When monoclinic Sc₃ZrSn (P2₁/m) is calculated with r²SCAN, the plasma frequency ω_p is 1.43 eV, the rms Fermi velocity ⟨v_F²⟩^(1/2) is 1.67 ×10⁵ m/s, the ρ·λ is 44.0 ×10⁻¹⁶ Ω m², the lowest plasma frequency ω_p is 1.19 eV, the maximum Drude plasma frequency is 1.54 eV and the electrical resistivity times electron mean free path (ρ·λ) for transport along the best axis is 38.1 ×10⁻¹⁶ Ω m².
We ran r2SCAN+U+rVV10 on orthorhombic TlFeI₃ (Pnma) and found that its conduction-band effective mass along b is 2.2 m_e, its conduction-band effective mass along a is 5.0 m_e and its electron mass parallel to the c-axis is 8.4 m_e.
We ran r2SCAN shifted to the HSE06 gap on Zn2(AsO4)(OH) (P-1) and found that its refractive index at 589 nm at 48° to the c axis is 1.74, its RI at 589 nm (vibration direction 22° from b) is 1.77 and its refractive index n at 41° from [100] (λ = 589 nm) is 1.77.
When Na2Ru3O8 (C2/m) is calculated with r2SCAN shifted to the HSE06 gap, the theoretical offset of the absorption onset above the band gap is 0.24 eV, the threshold energy for direct absorption of 10 per micrometer is 1.84 eV, the absorption coefficient at 589 nm from direct transitions is 31 per μm and the ideal PCE at 0.5 μm absorber thickness (direct transitions only) is 23.3 %.
When triclinic C₁₄H₁₃ClCuN₂O₆ (P1̄) is calculated with r2SCAN+rVV10, the nitrogen 2p occupation number per atom is 3.6, the band center ε_2p − E_VBM of occupied N states is -5.29 eV, the hydrogen 1s occupation number per atom is 0.6, the band center ε_1s − E_VBM of occupied H states is -6.16 eV, the copper 3d occupation number per atom is 9.3 and the band center ε_3d − E_VBM of occupied Cu states is -2.02 eV.
We ran r²SCAN on tetragonal LaSc₂Al (P4/mmm) and found that its lightness (L*) is 83, its colour parameter a* is 1, its color parameter b* is -2 and its CIELAB chroma is 2.
We ran r²SCAN on orthorhombic YMnAl (Imma) and found that its heat of formation is -0.38 eV atom⁻¹.
We ran r²SCAN on rhombohedral Sc₄Co₃Pt (R3̄m) (remark: metallic, and in good metals electrons carry most of the heat) and found that its Pugh's ductility index (B/G) is 1.71, its v_l is 5.33 km/s, its speed of sound (transverse waves) is 3.05 km/s, its Debye sound velocity v_D is 3.39 km/s, its Debye characteristic temperature is 400 K and its κ_L,min is 1.0 W m-1 K-1.